DFT results

Calculations on interstitial Ni in HfO2 (Pca21) (in the lowest form on its migration path) with HSE06 (remark: not checked against measurements) yield a minimum principal component of the elastic dipole tensor for q = 0 (positive = expansive) of 6.9 eV, an intermediate eigenvalue of the elastic dipole tensor in charge state 0 (positive for lattice expansion) of 11.4 eV and a largest principal value of the elastic dipole tensor in charge state 0 (positive for lattice expansion) of 13.4 eV.